Calculated properties

With r2SCAN, we obtain for ThCdTl$_2$ (space group P4/mmm, no. 123) a magnetic moment per atom of 0.0 μB per atom.

With r2SCAN+rVV10, we obtain for Rb$_2$PdSe$_6$ (space group P4$_2$/m, no. 84) a ΔH$_f$ of -0.6 eV per atom.